Simulation summary

When missing O atom near the interface of a Si4O5N2 film on Si(001) (0.3 Å into the amorphous Si4O5N2 from interface 1, total charge 0, reaction: Si-Si + H2O → Si-OH + H-Si) is calculated with hybrid DFT (HSE06) (remark: one path at one site in one model; an end point may not be fully relaxed; the path dips below its end; not checked against measurements), the energy of the reaction-path end point relative to the neutral site and H2O at infinite separation is 0.90 eV. When a regular Si-O bond near the interface of SiO2 on the polar faces of GaN (1.3 Å into the amorphous SiO2 from interface 1, the Ga face, (0001), of GaN against SiO2, total charge 0, reaction: Si-O + H2O → Si-OH + H-O) is calculated with hybrid DFT (HSE06) (remark: one path at one site in one model; an end point may not be fully relaxed; the path dips below its end; the products have a lower arrangement; not checked against measurements), the energy of the reaction-path end point relative to the neutral site and H2O at infinite separation is -0.98 eV. When a regular Hf-O bond near the interface of HfO2/nitrided SiO2 on Si(001) (1.1 Å into the amorphous SiO2 from interface 2, the first interface of SiO2 with HfO2, total charge 0, reaction: Hf-O + H2O → Hf-OH + H-O) is calculated with hybrid DFT (HSE06) (remark: one path at one site in one model; the end is hardly a minimum; not checked against measurements), the energy of the reaction-path end point relative to the neutral site and H2O at infinite separation is 2.02 eV. We ran RPBE on regular Zn-O bond near the a-Al2O3/a-InGaZn4O7 interface (0.1 Å into the amorphous InGaZn4O7 from interface 2, total charge 0, reaction: Zn-O + H2O → Zn-OH + H-O) (remark: one path at one site in one model; the bonds that change differ from those named; an end point may not be fully relaxed; the path dips below its end; not checked against measurements) and found that its energy of the reaction-path end point relative to the neutral site and H2O at infinite separation is 1.75 eV. When regular Ga-O bond near the a-Al2O3/a-In3GaZn2O8 interface (0.4 Å into the amorphous Al2O3 from interface 1, total charge 0, reaction: Ga-O + H2O → Ga-OH + H-O) is calculated with r2SCAN+rVV10 (remark: one path at one site in one model; may include a change elsewhere in the stack; the products have a lower arrangement; not checked against measurements), the energy of the reaction-path end point relative to the neutral site and H2O at infinite separation is 0.38 eV. We ran DFT (r2SCAN) on regular Hf-O bond near the a-HfO2/a-InGa3Zn2O8 interface (3.0 Å into the amorphous HfO2 from interface 1, total charge 0, reaction: Hf-O + H2O → Hf-OH + H-O) (remark: one path at one site in one model; may include a change elsewhere in the stack; the products have a lower arrangement; not checked against measurements) and found that its energy of the reaction-path end point relative to the neutral site and H2O at infinite separation is 0.38 eV.